Simulation summary

amorphous SiO2 with 4.1 OH per nm², O atom (in a molecule with no bond to the surface; bonded to C; one of 6 alike) of intact adsorbed dicobalt hexacarbonyl tert-butylacetylene, coverage 0.69 per nm² | r2SCAN+rVV10 (remark: one small patch, and a learned potential made the glass; the surface is metastable, as it has a lower form) | O-C bond distance 1.14 Å | height h above the top non-H atom of the adsorbate-free slab 4.1 Å
adsorbate-free Mo (110) facet, O atom (bonded to C, and to 2 Mo of the surface) of intact adsorbed hexafluoroacetylacetone (enol), areal coverage of 0.89 per square nanometer | r2SCAN+rVV10 | O-C bond distance 1.41 Å | minimum O–Mo bond distance to the substrate 2.10 Å | d_max(O–Mo) to the surface 2.20 Å | height h above the top non-H atom of the adsorbate-free slab 1.7 Å
clean RuAl(110) surface, O atom (in C5MoO5; bonded to C and Mo) of reacted Mo(CO)6 (split into C5MoO5 (on Al and Ru) and CO (on Al and Ru)), areal coverage of 1.00 per square nanometer | r2SCAN+rVV10 (remark: other products may be lower) | O-C bond distance 1.22 Å | O-Mo bond distance 2.33 Å | height h above the top non-H atom of the adsorbate-free slab 2.7 Å
hydroxylated m-HfO2(-111) with 2.3 terminal OH, 2.3 bridging OH and 2.3 H2O per nm², O atom (in CHO2; bonded to C; accepting 3 H bonds from O) of reacted HCOOH (split into CHO2 (on Hf) and H (on O)), areal coverage of 0.76 per square nanometer | r2SCAN+rVV10 (remark: other products may be lower) | O-C bond distance 1.25 Å | minimum H-to-acceptor distance in H-bonds accepted from oxygen donors 1.64 Å | height h above the top non-H atom of the adsorbate-free slab 1.1 Å
4H-carborundum (space group P63mc, No. 186), O_{i}–Cl_{C}, 4H structure, charge state +3, defect point group C1 | HSE06 at r2SCAN's lattice (remark: the structure may be metastable in r2SCAN) | O–C bond length at the defect 1.415 Å
(0001) face of ruthenium with 25% of its hcp hollows filled by oxygen in a 2×2 superstructure, O atom (bonded to C; one of 3 alike) of intact adsorbed W(CO)6, areal coverage of 0.99 per square nanometer | r2SCAN+rVV10 (remark: at best metastable, as a reacted form is lower) | O-C bond distance 1.14 Å | height h above the top non-H atom of the adsorbate-free slab 3.3 Å
bare a-InGaZnO4 surface, O atom (bonded to C; one of 5 alike) of intact adsorbed Mo(CO)6, areal coverage of 0.86 per square nanometer | r2SCAN+rVV10 (remark: one small patch, and a learned potential made the glass) | O-C bond distance 1.14 Å | height h above the top non-H atom of the adsorbate-free slab 4.4 Å
p(2×2)-O/Ir(111) (0.25 ML, fcc hollow), O atom (in CHO; bonded to C, and to Ir of the surface) of reacted HCHO (split into CHO (on Ir and O) and H (on Ir)), areal coverage of 0.98 per square nanometer | r2SCAN+rVV10 (remark: other products may be lower) | O-C bond distance 1.26 Å | O–Ir bond length to the surface 2.08 Å | height h above the top non-H atom of the adsorbate-free slab 0.9 Å